Formula & Symmetry & System & Method & Remark & Result \\
\hline
gaseous WOCl4(OH2)⁻ & - & doublet, anion of: aquatetrachlorooxotungsten & ωB97X-D3(BJ) & - & Hirshfeld spin density on the terminal O of the central W atom -0.04; lowest Hirshfeld atomic spin density among the Cl atoms 0.05; maximum Hirshfeld spin population ρ_s(Cl) 0.06; Hirshfeld spin population on the aqua ligand 0.0 \\
indium gallium zinc oxide (InGaZnO4) & P2/m, monoclinic & Al_Zn-V_O pair, ordered cation arrangement, at the O site with 3 In and 1 Zn nearest neighbours, mean distance 2.12 Å, net magnetization 1 μB in charge state +2 and 0 μB in charge state +1, metastable structure in charge state +1 & DFT-HSE06 & one charge is never the lowest (negative U); the pair isn't bound at some charges; such values missed their lab check & relaxation energy in charge state +2, from the equilibrium geometry of charge state +1 0.94 eV; dimensionless Huang–Rhys coupling constant S for the defect relaxing in charge state +2 from its charge +1 geometry 39; ħω_eff, charge state q = +2, along the +2/+1 configuration coordinate 19 meV; relaxation energy in charge state +1, from the equilibrium geometry of charge state +2 0.70 eV; dimensionless Huang–Rhys coupling constant S for the defect relaxing in charge state +1 from its charge +2 geometry 25; ħω_eff, charge state q = +1, along the +2/+1 configuration coordinate 20 meV \\
gas-phase dissociative ionization e⁻ + ZrCp(NH2) → ZrCp + NH2⁺ + 2 e⁻ & - & - & PBE0-D3(BJ)//ωB97X-D3(BJ) & not checked against measurements; a ground state's spin is unsure & thermochemical onset at 0 K 15.32 eV \\
unsupported (001) nanosheet comprising 6 cationic layers of orthorhombic Pca21-HfO2 & - & polar c axis, 1×2 cell, 2 OH⁻ on the P+ face, 2 H⁺ on the P− face and 1 Ce_Hf per 52 Å², Ce in the P+ surface cation layer & one-shot HSE06 on r2SCAN+rVV10 orbitals and geometries & not checked against measurements & solution energy (taking up fluorite CeO2 and giving off monoclinic HfO2) -0.329 eV per Ce \\
carborundum (SiC) & P63mc, hexagonal & triple Shockley stacking fault (3SSF) (9,3) on (0001), 6H polytype, Zhdanov notation read towards the Si face & LDA on r2SCAN geometries & - & −eΔφ across the fault, going toward the cation face (φ = electrostatic potential) -0.231 eV \\
interstitial H in amorphous In-Ga-Zn-O with an In:Ga:Zn atomic ratio of 2:1:1 & - & - & DFT-r2SCAN & a learned potential made the glass; not checked against measurements; the RPA puts such levels lower in energy; some of its traps are shallow in r2SCAN, and may ionise in a larger cell & σ[ε(+1/-1)], site-to-site 0.28 eV; site-to-site standard deviation of the +1/-1 thermodynamic transition level, allowing any energy-lowering hop in each charge state 0.27 eV \\
alpha-antimony tritelluride & - & point defect Ga_Sb & r2SCAN+rVV10 & - & Q_Bader(Ga), q = 0 0.63 e; Q_Bader(Ga), q = -1 0.52 e; Q_Bader(Ga), q = -2 0.41 e \\
amorphous In-Ga-Zn oxide (In:Ga:Zn = 1:1:2) & - & Zn atom (bonded to 3 O and 1 H; to 4 O without the defect; 1.94 Å from the defect) at an O vacancy holding one H (charge -1; as H on metal; the missing O was bonded to 2 In and 2 Zn; nearest metals Zn at 1.6 Å, In at 1.9 Å, Zn at 2.3 Å, In at 2.8 Å and Zn at 3.5 Å) & LAK on r2SCAN geometries & such values missed their lab check; a learned potential made the glass; metals trap two of the electrons, and in HSE06 such forms are almost never as stable as charge +1 & ⁶⁷Zn quadrupolar coupling constant C_Q 33.4 MHz \\
amorphous In-Ga-Zn oxide (In:Ga:Zn = 3:1:1) & - & O atom (bonded to 2 In and 1 Ga; 3.51 Å from the defect) at interstitial H (charge +1; as a hydroxyl; nearest metals Zn at 2.5 Å, In at 2.7 Å, Zn at 2.7 Å, In at 2.8 Å and Zn at 2.8 Å) & HSE06 on r2SCAN geometries & such values missed their lab check; a learned potential made the glass & ¹⁷O quadrupolar coupling constant C_Q 3.93 MHz \\
alpha-quartz SiO2 & P3221 & Mg on Si's site, net spin 0 μB at charge 0 and 1 μB at charge -1 & HISS & it has rearranged away from the named sites; a lower electronic state was found; one vibration describes it poorly; such values missed their lab check & dimensionless Huang–Rhys coupling constant S for the defect relaxing in charge state 0 from its charge -1 geometry 62; ħω_eff, charge state q = 0, along the 0/-1 configuration coordinate 50 meV; dimensionless Huang–Rhys coupling constant S for the defect relaxing in charge state -1 from its charge 0 geometry 210; ħω_eff, charge state q = -1, along the 0/-1 configuration coordinate 28 meV \\
CO adlayer on the Mo/Si-terminated (110) surface of tetragonal MoSi2 & - & surface cell area 1.25 nm² & RPBE//rev-vdW-DF2 & not checked against measurements; a forced packing, past saturation & mean energy of adsorption per adsorbed species at 12.0 nm⁻² (more negative = stronger binding, zero = unbound) -0.53 eV; mean energy of adsorption per adsorbed species at 13.6 nm⁻² (more negative = stronger binding, zero = unbound) -0.27 eV; mean energy of adsorption per adsorbed species at 16.8 nm⁻² (more negative = stronger binding, zero = unbound) 0.17 eV \\
interstitial H near the interface of Si3N4 on Si(001) & - & 1.3 Å into the amorphous Si3N4 from interface 2, bonded to 1 N at charge +1, bonded to 1 Si at charge -1 & HISS & one site in one model; one charge is only metastable; its depth differs with its charge; the same calculation in HSE06 missed its lab check & +1/-1 CTL with respect to the VBM of Si 1.45 eV \\
surface reaction NH3(ads) + Cl(ads) → NH2(ads) + HCl(ads) on Al/Sc-terminated Al3Sc(111) & - & - & RPBE//rev-vdW-DF2 & - & activation energy relative to the separately adsorbed reactants 1.57 eV \\
P at the coherent interface of Rh(111) with Ru(0001) & - & most stable interstitial site, one solute atom per 0.75 nm², matched at 1:1 surface cells, rotated by 0°, Ru strained by -0.6% and -0.6% & DFT-r2SCAN & not checked against measurements; an idealized interface, with no sites tried inside the Ru & E_seg relative to a substitutional site in bulk Rh (negative if bound) 0.92 eV \\
gas-phase reaction Cu(nacnac) → Cu + nacnac & - & nacnac: N,N'-dimethyl-2,4-pentanediiminato & ωB97M(2)//PBE0-D3(BJ) & not checked against measurements & reaction enthalpy for bond cleavage at 298 K 381.3 kJ/mol \\
otherwise H-covered Si(001) with a (2×1) reconstruction & - & reaction SnCl4(g) → SnCl3* + Cl* (dissociative adsorption) at the two atoms of one dimer (bare Si and bare Si), 2.36 nm² surface cell & r2SCAN+rVV10 & not checked against measurements & energy of reaction, from isolated reactants to product -3.36 eV \\